Calculated properties

Crystal, Symmetry, Functional, Result
Ac₄S₃Sb, C2/m, r2SCAN, mass per unit volume 7.53 g/cm3; cohesive energy of the solid 5.26 eV atom⁻¹; density of states at the Fermi level 0.439 per eV per atom
MgNb2O4, R3m, r2SCAN+rVV10, mass per unit volume 5.95 g/cm3; energy relative to the most stable decomposition products 267 meV per atom; cohesive energy of the solid 6.35 eV atom⁻¹